Zn3PdGa2Al3 [P-62m] was studied in HSE06, where its formation energy from the elements equals -0.19 eV atom⁻¹.